DFT-r2SCAN run on intermetallic HfIrRhSn (I-4m2, No. 119), neutral Sn-site vacancy, 32-atom supercell, elemental reference states finished: formation energy = 1.53 eV